DFT results

At the PET-OMat-S (machine-learned potential) level, HfS$_{2}$ (Fm$\bar{3}$m) shows a volume of 20.2 Å³ per atom.
According to PBE+D3(BJ), ordered W$_{0.25}$Mo$_{0.75}$S$_{2}$ (P$\bar{6}$m2) (uniaxially strained by +0.75% along [11$\bar{2}$0]) has a volume of 17.4 Å³ per atom.
At the PET-MAD-S 1.6 (machine-learned potential) level, ordered InCl$_{0.75}$Br$_{0.25}$ (P4/mmm) shows a volume of 28.6 Å³ per atom.
At the PET-MAD-S 1.6 (machine-learned potential) level, YAlN$_{2}$ (P4/mmm) shows a volume of 12.1 Å³ per atom.
At the PBE level, NbCr$_{2}$RuCN (Pm) (under biaxial strain of +1% in the (001) plane) shows a volume of 11.3 Å³ per atom.
According to PBE, TaMo2Si6 (C222) has a volume of 13.9 Å³ per atom.
According to r2SCAN, MgSnN2 (P3m1) has a volume of 14.0 Å³ per atom.
According to PBE+U, EuRh$_{4}$B$_{4}$ (P4$_{2}$/nmc) has a volume of 12.0 Å³ per atom.